Task: estimate the PBE0 result for ordered Si₀.₂₅Ge₀.₇₅ (P6₃mc).
Answer: calculated E_g (direct) 1.390 eV

Task: estimate the DFT (PBEsol) result for ScInAl2O6 (P-3m1).
Answer: calculated E_g (direct) 3.114 eV

Task: estimate the DFT (PBEsol) result for ordered AlP₀.₂₅As₀.₅Sb₀.₂₅ (P3m1) (on the lattice of Ga4PAs2Sb).
Answer: mean NN distance 2.446 Å and ⟨d_NN⟩ (Al site, 4-fold coordination) 2.480 Å

Q: What does HSE06@PBE give for ordered Hf₀.₅Zr₀.₅Cl₄ (P-1) (-3.6% biaxial strain in the (100) plane, other dimensions held)?
A: The calculated VBM–CBM gap is 5.06 eV.

Task: estimate the PET-MAD-S 1.6 (machine-learned potential) result for Pb₃Si₃N₈ (R-3m).
Answer: stiffness matrix element C44 102.2 GPa, Poisson's ratio from the Hill-averaged bulk and shear moduli 0.254, polycrystalline longitudinal sound velocity 6.457 km/s, v_t (polycrystal) 3.710 km/s and elastic-constant Debye temperature T_D 540.5 K

Task: estimate the DFT (PBEsol) result for MgMnF₄ (Cmmm) (remark: without LO-TO splitting).
Answer: highest phonon wavenumber at q = 0 (without LO–TO splitting) 490 cm⁻¹

Task: estimate the DFT (PBEsol) result for tantalum(V) oxide (Cmmm).
Answer: calculated density 7.584 g/cm3, lattice parameter a 3.845 Å, lattice constant b 13.02 Å and cell length c 3.865 Å
When Ta2O5 (α, tetragonal) is measured, the density is 8.37 g/cm³.

Task: estimate the PBEsol+U result for rokühnite (H₄FeO₂Cl₂).
Answer: highest spin magnetic moment among all atomic sites 3.774 μB